Ag1 Au1 Cu1 P1 Se4 (I-4, no. 82) was studied in r²SCAN (remark: doubtful: the cell and its end members may not have kept one structure), where its E_mix (ref. Ag2CuPSe4 and Au2CuPSe4, both I-4) equals -2.138 meV atom⁻¹.